DFT results

Calculations on Ca2HgZnS4 (I-4) with r2SCAN meta-GGA yield a formation enthalpy of -1.34 eV atom⁻¹.
With DD-RSH-CAM with spin-orbit coupling, we obtain for Cd2UO5 (C2/c) a calculated excess of the smallest direct bandgap over the fundamental bandgap at the DD-RSH-CAM level of 0.00 eV.
Calculations on CdLa₂O₄(310) (Fd3̄m, No. 227) with r2SCAN meta-GGA yield a surface energy per unit area of 0.64 J m-2.
With r2SCAN meta-GGA, we obtain for N₂TiW(110) (P4/mmm, No. 123) a work function Φ of 3.27 eV.
Calculations on GdTe₄U (Imm2, No. 44) with r2SCAN meta-GGA yield a largest local moment of 7.05 Bohr magnetons, a magnetization of 0.00 T, an abs((N_↑ − N_↓)/(N_↑ + N_↓)) at EF of 0.00 % and a lowest energy among non-FM spin configurations, referenced to FM of -11 meV per magnetic atom.
Calculations on GeO₅Sc₂ (C2/c, No. 15) with r2SCAN meta-GGA yield a bulk elastic modulus of 129 GPa.
With r²SCAN+rVV10, we obtain for La5InTe4 (I4/m) a total magnetic moment per atom of 0.00 μ_B/atom.
Calculations on BiGaO₃ (Pcca, No. 54) with Boltzmann equation in r²SCAN+rVV10 yield a fractional contribution of intermode tunnelling to κph at room temperature from the phonon Boltzmann equation in r2SCAN of 15.99 %, a lattice thermal conductivity anisotropy ratio κ_max/κ_min at room temperature (BTE, r2SCAN) of 2.02, a 300 K lattice thermal conductivity (LTC) in the lowest-κ direction from r2SCAN Boltzmann transport calculations of 1.87 W m-1 K-1, an average relative linewidth ⟨Γ/ω⟩ at room temperature from the r2SCAN phonon Boltzmann equation of 2.88 %, an isotropic average of the lattice thermal conductivity tensor at room temperature (Boltzmann transport, r2SCAN meta-GGA) of 2.96 W m-1 K-1 and an average lattice thermal conductivity at room temperature for a grain size of 20 nm (r2SCAN+rVV10) of 1.89 W m-1 K-1.